DFT results

optB88-vdW//rev-vdW-DF2 run on the reaction NH3* → NH2* + H* on Mo(110) precovered with 4.5 N(CH3)2 per nm², 1.12 nm² cell (remark: not checked against measurements; the layer rearranges into a higher form than its reference, and a lower one may exist) finished: reaction energy (each species adsorbed separately) = -1.01 eV
RPBE//r²SCAN+rVV10 run on F-covered W(110) (3.5 F atoms per nm² on the terrace), etch step *WOF2 + *F → WOF3(g) (the W is an adatom, and takes F from the terrace), 1.13 nm² surface cell (remark: not checked against measurements; the open-shell product is less sure) finished: reaction energy (to the separated products) = 2.95 eV, desorption energy of the gaseous product = 3.12 eV, desorption energy of the gaseous product (from its lowest adsorbed form found) = 3.35 eV
RPBE//rev-vdW-DF2 run on *RhCl(PF₃)₂ + *AlH₃ → *Rh(PF₃)₂ + *AlH₃Cl on the mixed Al/Rh-terminated RhAl(110) surface (remark: this method puts whole depositions too far uphill) finished: reaction energy (each species adsorbed separately) = -1.18 eV
r²SCAN+rVV10 run on amorphous SiO₂ film surface with an areal OH density of 4.1/nm², reaction O-H* + HfCp2Cl2 → O-Hf(C5H5)Cl2* + CpH (HfCp2Cl2 = dichlorobis(cyclopentadienyl)hafnium) at a full inhibitor layer of (dimethylamino)trimethylsilane (bound by SiMe3(NMe2) + H* → SiC3H9* + C2H7N; 2.8 per nm²), 1.45 nm² supercell (remark: not checked against measurements; one patch of a glass that a learned potential made; the slab has a lower form) finished: reaction energy (from the separated reactants to the separated products) = 0.85 eV